DFT results

We ran GGA-PBEsol on BaCo$_2$Sb$_2$ (I4/mmm) and found that its magnetization M is 0.35 μB per atom.
We ran optB86b-vdW on SnGeMo$_2$O$_8$ (Imm2) (remark: not the ground state) and found that its magnetization M is 0.31 μB per atom.
We ran SCAN on MnIrCoGe (F$\bar{4}$3m) and found that its magnetization M is 1.25 μB per atom.
When Fe3Ag3O4 (R-3m) (on the lattice of Ag3Au3O4) is calculated with DFT-LDA, the magnetization M is 1.10 μB per atom.
When MoTlOCl4 (C2) (+0.75% biaxial strain in the (100) plane) is calculated with rVV10, the magnetization M is 0.14 μB per atom.
We ran MS0 on orthorhombic CuGeO$_3$ (Pmma) (remark: not the ground state) and found that its magnetization M is 0.20 μB per atom.
We ran rev-vdW-DF2 on Sc3Co6Cd2In (C2/m) and found that its magnetization M is 0.05 μB per atom.
When Ca$_2$MoInN (P4/mmm) is calculated with optB86b-vdW, the magnetization M is 0.19 μB per atom.